DFT results

Task: estimate the LDA result for a (010)-oriented ordered Ga0.6Al0.4P0.8Sb0.2 surface [Cm] (5.9 Å film) (remark: doubtful: it includes the strain energy of another functional's geometry).
Answer: E_surf 0.99 J/m^2

Task: estimate the mBEEF result for CuC4NH3I [P-1] (remark: doubtful: it includes the strain energy of another functional's geometry).
Answer: E_f -0.09 eV per atom